| compound | symmetry | theory | mass density [g cm⁻³] | decomposition energy ΔE<sub>d</sub> (compound minus competing phases) [meV/atom] | N(E<sub>F</sub>) [per eV per atom] |
|---|---|---|---|---|---|
| Bi2InTe4 | R-3m | rev-vdW-DF2 | 7.41 | 15 | 0.58 |